| crystal | space group | case | method | remark | result |
|---|---|---|---|---|---|
| Cs4CrSeS3 | Cm | - | hybrid DFT (HSE06) | - | calculated bandgap 2.23 eV |
| Pt3Ag7 | Pmm2 | - | hybrid DFT (HSE06) | doubtful: it includes the strain energy of another functional's geometry | E_f 0.01 eV per atom |
| BaGa | I4/mmm | neutral Ba vacancy (12-fold site), 64-atom cell | DFT (r2SCAN) | - | average outward displacement of the defect's nearest neighbors -0.106 Å; largest displacement of a host atom 0.506 Å |
| IrFe7 (100) surface | I4/mmm, #139 | 4.0 Å thick film | DFT (r2SCAN) | - | work function 4.74 eV |